Computed values

## bare Pd(111) surface, ordered monolayer of the carboxylic acid C19H38O2 (R-COOH → RCOO* + ½ H2, R = octadecyl), molecular coverage 3.81 nm⁻², 1 per periodic cell
optB88-vdW on rev-vdW-DF2 geometries results
remark: this kind of calculation missed its lab check; r2SCAN+rVV10's magnetism here may be an artefact; such changes were mostly too negative; noisy by about 0.05 eV
work function shift ΔΦ on coating: -1.06 eV

## amorphous InGaZnO_x (In/Ga/Zn molar ratio 10/1/1), 6 Zn atoms, defect-free, melt-quenched sample 5
r2SCAN results
remark: such values missed their lab check; a learned potential made the glass
mean absolute ⁶⁷Zn NQCC (C_Q) over all Zn nuclei: 20.3 MHz
magnitude of the ⁶⁷Zn quadrupole coupling constant C_Q averaged over the 3 atoms with 4 O nearest neighbors: 20.8 MHz
magnitude of the ⁶⁷Zn quadrupole coupling constant C_Q averaged over the 3 atoms with 5 O nearest neighbors: 19.8 MHz

## bare Ir(111) surface, ordered monolayer of the alcohol C12H26O (R-OH → RO* + ½ H2, R = dodecyl)
rev-vdW-DF2 results
remark: not checked against measurements; a thicker slab probably binds a little more strongly; a small difference, which magnifies errors
reaction energy per additional molecule as coverage goes from 3.93 to 4.49 nm⁻² (negative if favourable): -0.6 eV
reaction energy per additional molecule as coverage goes from 4.49 to 5.24 nm⁻² (negative if favourable): -0.4 eV

## bcc W Σ3(110) twist GB with B solute, interstitial, 1.17 solute atoms/nm²
PBEsol+SOC + Landauer transport results
remark: the same calculation in r2SCAN missed its lab check on pure metals' clean boundaries; the functionals differ widely on the added resistance; may not be converged
ΔRA relative to the clean boundary: -0.14 fΩ m²
RA: 1.50 fΩ m²
electron reflection coefficient R (mean): 52.9 %
Landauer–Büttiker conductance per unit area: 0.3529 ×10¹⁵ S/m²

## dissociation of adsorbed HI into adsorbed H and I on Ru(0001) with 2.9 preadsorbed PF3 per nm², simulation cell of 1.02 nm² in the surface plane
r2SCAN+rVV10//rev-vdW-DF2 results
remark: the same calculation in rev-vdW-DF2 missed its lab check on clean surfaces' barriers; the clean surface's value is doubtful; the saddle is mainly another motion than the bond's breaking
TS energy shift, covered minus clean surface, gas-referenced: -0.23 eV

## amorphous InGaZnO_x (In/Ga/Zn molar ratio 1/3/6), O atom (bonded to 1 In, 1 Ga and 1 Zn at 1.89 to 2.07 Å), defect-free, melt-quenched sample 5
r2SCAN results
remark: such values missed their lab check; a learned potential made the glass
¹⁷O C_Q: 3.90 MHz
η (EFG): 0.56

## 2H-MoSe2 (space group P63/mmc) with W replacing 4.17% of the Mo atoms (6.7×10²⁰ cm⁻³), layered bulk, neutral dopants in a periodic supercell, undoped r2SCAN+rVV10 lattice parameters, without SOC
LAK on r2SCAN+rVV10 geometries results
remark: not checked against measurements
ratio of doped to pristine conduction band velocity where E_F would lie with one electron per dopant, corrected for the array's zone folding: 1.01
unfolded conduction band (CB) weight at the Fermi level for an electron density equal to the dopant density: 99 %
proportion of conduction-band wavefunction weight on W sites at E_F assuming one electron per dopant: 2.0 %
conduction-band character from the original atom on the dopant site before substitution, at the one-electron-per-dopant Fermi level: 3.1 %

## In-Ga-O in the amorphous phase (In:Ga at. ratio 3:1), O atom (bonded to 3 In; 2.52 Å from the defect) at interstitial H (charge +1; as a hydroxyl; nearest metals In at 2.4 Å, In at 2.6 Å, In at 2.6 Å, In at 2.8 Å and In at 2.9 Å)
LAK on r2SCAN geometries results
remark: such values missed their lab check; a learned potential made the glass
¹⁷O C_Q: 4.93 MHz